Calculated properties

We ran r2SCAN+rVV10, from the elastic constants on orthorhombic LaPaN2Se (Amm2, No. 38) and found that its longitudinal elastic wave velocity of the polycrystalline aggregate is 4.52 km/s, its vt (polycrystal) is 2.41 km/s and its Debye characteristic temperature from elastic data is 283 K.